Simulation summary

| Compound | System | Theory | Remark | Harmonic frequency [cm⁻¹] |
|---|---|---|---|---|
| amorphous SiO2 with 4.1 OH/nm² | band of the Si-O stretch of OH bonded to Si (mixed with the bend of OH bonded to Si; motion of the slab's own bonds; the lower in wavenumber of 2 such; one mode per cell) at the reacting site after the step O-H* + SiCl4 → O-SiCl3* + HCl, 1.5 nm² per periodic cell | rev-vdW-DF2 | such values missed their lab check in r2SCAN+rVV10; one small patch, and a learned potential made the glass; the product may have lower forms | 879 |